First-principles data

1. monoclinic At1 K2 O6 Rb3 (C2/m, no. 12): r²SCAN field gradient Vzz (K) 4.66 ×10²¹ V/m², field gradient's asymmetry (K) 0.08, quadrupole coupling size (K) 6.79 MHz, highest NQR line (K) 3.40 MHz, field gradient Vzz (At) -1.14 ×10²¹ V/m², field gradient's asymmetry (At) 0.61
2. orthorhombic Sc2 Zn3 Zr3 (Immm, no. 71): r²SCAN absorption of a small sphere in water (400 to 700 nm) 14 μm²/μm³, absorption of a small sphere in water (700 to 1350 nm) 4.7 μm²/μm³
3. Sr8Ag2Ga (Cm): r²SCAN plasma frequency 1.51 eV, rms Fermi velocity 2.29 ×10⁵ m/s, resistivity times mean free path 53.7 ×10⁻¹⁶ Ω m², lowest plasma frequency 1.25 eV, highest plasma frequency 1.70 eV, resistivity times mean free path along best axis 43.7 ×10⁻¹⁶ Ω m²
4. monoclinic F4 O2 Pu1 Tl2 (C2/m, no. 12): HSE calculated band gap 3.15 eV
5. tetragonal Mn4 Mo1 Nb5 (P4/mmm, no. 123): r²SCAN resistivity times mean free path along worst axis 17.8 ×10⁻¹⁶ Ω m²
6. GdPSe2S2 (P-1): r2SCAN+rVV10 (remark: Some of its fitted couplings may be false, so none of these values can be relied on) Curie Weiss temperature -1.3 K
7. Hg4CdAs2I4 (P21): r2SCAN+rVV10 elastic constant (C44) 7.6 GPa, elastic constant (C55) 4.6 GPa, elastic constant (C66) 7.3 GPa, elastic constant (C15) 2.4 GPa, elastic constant (C25) 2.0 GPa, elastic constant (C35) -0.9 GPa
8. hexagonal C2 Cr1 Y1 (P63/mmc, no. 194): r²SCAN absorption of a small sphere in water (400 to 700 nm) 17 μm²/μm³, absorption of a small sphere in water (700 to 1350 nm) 7.1 μm²/μm³
9. CrMnCoSi (F-43m): r²SCAN wavelength (dip in reflectance) 660 nm, reflectance (dip in reflectance) 44 %
10. orthorhombic Ge1 Ru5 V2 (Pbam, no. 55): r²SCAN interband ε2 (0.5 eV) 49, interband ε2 (0.75 eV) 48, interband ε2 (1 eV) 41, interband ε2 (1.25 eV) 45, interband ε2 (1.5 eV) 54, interband ε2 (2 eV) 50
11. tetragonal Fe1 P1 Pd4 Pt1 (P4/mmm, no. 123): r²SCAN nearest neighbours (Pd–P) 2.41 Å, nearest neighbours (Fe–Pt) 2.74 Å
12. tetragonal Cl10 O1 Ru2 Tl4 (I4/mmm, no. 139): r2SCAN+rVV10 electrons per atom (filled shells, Tl 6s) 2.0, band centre from the valence band top (filled shells, Tl 6s) -3.70 eV, electrons per atom (filled shells, Tl 6p) 0.5, band centre from the valence band top (filled shells, Tl 6p) -3.29 eV, electrons per atom (filled shells, Ru 4d) 6.2, band centre from the valence band top (filled shells, Ru 4d) -3.55 eV